[r²SCAN] Ba2LuO4 (I4/mmm), (001) surface, ending in O over Ba: azimuthally averaged tensile surface stress = 0.5 N/m
[r2SCAN+rVV10] BaBi2 intermetallic (P21/m, No. 11), (001) face, outermost layer Bi, subsurface Ba: azimuthally averaged tensile surface stress = -0.7 N/m
[r²SCAN] C2SiV5 (I4/mcm, No. 140), (101) face, outermost layer a half-occupied layer of V, subsurface V and C: azimuthally averaged tensile surface stress = 2.0 N/m
[r2SCAN+rVV10] Ba4OP2 (Cmce, No. 64), (110) face, outermost layer Ba, subsurface Ba and P: azimuthally averaged tensile surface stress = 0.5 N/m
[r²SCAN] Y3Si5 (Fdd2), (130) surface, ending in Si over Y6Si8: azimuthally averaged tensile surface stress = 0.4 N/m
[r²SCAN] scandium palladium germanide (Sc6Pd5Ge) (Immm, No. 71), (001) face, outermost layer Sc2Pd2, subsurface Sc2PdGe: azimuthally averaged tensile surface stress = 2.0 N/m
[r²SCAN] calcium titanium niobium oxide (Ca2TiNbO6) (P21/m, No. 11), (12-1) face, outermost layer 4 O, subsurface O: azimuthally averaged tensile surface stress = 0.6 N/m
[r²SCAN] silver chromium oxide (Ag2Cr2O7) (P-1, No. 2), (10-1) face, outermost layer O, subsurface O and CrO: azimuthally averaged tensile surface stress = 0.7 N/m
[r²SCAN] Bi12NiO20 (I23), (110) surface, ending in half a plane of Bi over 3 O: azimuthally averaged tensile surface stress = -0.2 N/m
[r²SCAN] Ca3Ag2Al7 intermetallic (R-3m, No. 166), (10-11) face, outermost layer a half-occupied layer of Ca, subsurface Al: azimuthally averaged tensile surface stress = 0.9 N/m
[r2SCAN+rVV10] CaS2Se2Y2 (P2/m, No. 10), (001) face, outermost layer a half-occupied layer of Ca, subsurface Se: azimuthally averaged tensile surface stress = -0.4 N/m
[r²SCAN] Ni3Pt4Sn intermetallic (I4/mmm, No. 139), (001) face, outermost layer a half-occupied layer of NiSn, subsurface 2 Pt: azimuthally averaged tensile surface stress = 3.0 N/m
[r²SCAN] titanium copper germanide (TiCuGe) (Pnma, No. 62), (001) face, outermost layer Cu, subsurface Ge: azimuthally averaged tensile surface stress = 2.3 N/m
[r²SCAN] B1 HoSe, (100) face, outermost layer HoSe, subsurface HoSe: azimuthally averaged tensile surface stress = 2.7 N/m
[r2SCAN+rVV10] Cd2SnAs4 (Pnma), (001) surface, ending in 2 As over 2 Cd: azimuthally averaged tensile surface stress = 0.4 N/m
[r²SCAN] CaSc4Rh5 intermetallic (P4/mmm, No. 123), (101) face, outermost layer a half-occupied layer of CaRh, subsurface ScRh: azimuthally averaged tensile surface stress = 0.8 N/m
[r²SCAN] CuAl intermetallic (Pmma, No. 51), (100) face, outermost layer CuAl, subsurface CuAl: azimuthally averaged tensile surface stress = 3.2 N/m
[r²SCAN] bcc Nb, (211) face, outermost layer Nb, subsurface Nb: azimuthally averaged tensile surface stress = 1.6 N/m
[r²SCAN] SmAuAl (Pnma), (001) surface, ending in Al over Au: azimuthally averaged tensile surface stress = 1.4 N/m
[r²SCAN] AgTaS3 (Cmcm), (011) surface, ending in S over S: azimuthally averaged tensile surface stress = 1.6 N/m
[r²SCAN] CaPd5P2 (Immm), (001) surface, ending in half a plane of CaPd over 2 Pd: azimuthally averaged tensile surface stress = 0.6 N/m
[r²SCAN] NbFe6Al5 intermetallic (Immm, No. 71), (100) face, outermost layer NbFe6Al5, subsurface NbFe6Al5: azimuthally averaged tensile surface stress = 1.5 N/m
[r²SCAN] erbium cobalt silicide (ErCoSi) (Pnma, No. 62), (100) face, outermost layer Er, subsurface Co: azimuthally averaged tensile surface stress = 2.0 N/m
[r²SCAN] magnesium hafnium nitride (MgHfN2) (I41/amd, No. 141), (100) face, outermost layer MgHfN2, subsurface MgHfN2: azimuthally averaged tensile surface stress = 3.3 N/m